PBE run on B20 CoGe (P213), neutral Ge vacancy, 32-atom cell (remark: doubtful: the moment doesn't fit the electron count, so bands are partly filled on this k-mesh) finished: net spin moment of the cell = 4.8 μB, largest spin moment on one atom = 0.590 μB
SevenNet-l3i5+D3(BJ) (machine-learned potential) run on MoSTe (R3m), sheet, 2 layers finished: cleavage energy = 0.6 J/m²
PBE run on alpha-elemental iron(001) surface, 14.2 Å thick film finished: surface energy = 2.6 J/m² [measured: Fe (Im-3m): mean surface energy = 2 J/m²]
SevenNet-0 (machine-learned potential) run on 2H-gallium monophosphide(10-10) surface, 6.6 Å thick film finished: surface energy = 0.6 J/m² [measured: GaP (zinc-blende, F-43m): surface energy = 1.9 J/m² ((110) face)]
HSE03 run on ordered Hg0.4Zn0.6S (P1, no. 1), Hg_S^{×} (site 2 of 5), 30-atom host supercell finished: calculated widest gap near the Fermi level = 1.209 eV
PBEsol run on NaH (I4/mmm), under +0.5% of biaxial strain in the (001) plane finished: lattice constant a = 3.407 Å, lattice constant c = 4.757 Å
r²SCAN run on CoNiSi4 (P4/mmm, no. 123), Cu_Ni, 1 out of 4 finished: lattice constant a = 3.785 Å, lattice constant c = 5.342 Å, mean distance from the doped site to its 8 nearest neighbours = 2.372 Å, change in volume per atom = 1.027 %
PBE run on NiAl4 (R-3m, no. 166) finished: density of states within about 0.2 eV of the Fermi level = 0.387 states/eV per atom
PBE+D3(BJ) run on tellurium (C2, no. 5), Sb_Te (site 2 of 2), doped at 1 in 24, biaxially strained by +1.5% in the (11-20) plane finished: substitution energy = 0.1 eV
PBE+D3(BJ) run on copper dialuminide (I4/mmm, no. 139), Ag_Cu, 1 out of 9 finished: substitution energy = 0.5 eV
PBE+D3 run on KAgSb2S4(100) surface (C2, no. 5), 17.1 Å thick film finished: calculated band gap = 1.3 eV
LDA run on FePt4Ni3 (P-4m2) finished: density of states within about 0.4 eV of the Fermi level = 1.316 states/eV per atom, spin polarisation near the Fermi level = -22.66 %, largest spin moment on one atom = 2.801 μB
PBEsol+D3(BJ) run on zinc blende germanium carbide (F-43m, no. 216), P_C, dopant: P, 25% (remark: doubtful) finished: net spin moment of the cell = 0.333 μB, largest spin moment on one atom = 0.029 μB
LDA run on orthorhombic MgGeN2 (Pna21), C substituting for N (site 2 of 2), 6.25% C finished: net spin moment of the cell = 1 μB, largest spin moment on one atom = 0.333 μB
RPBE run on MgCd2Te3(11-20) surface (P3m1, no. 156), 4.7 Å thick film (remark: doubtful: it includes the strain energy of another functional's geometry) finished: surface energy = 0.2 J/m²
PBE+D3(BJ) run on InAlSbBi (R3m), (11-20) surface, 6.9 Å film finished: electron affinity = 4.2 eV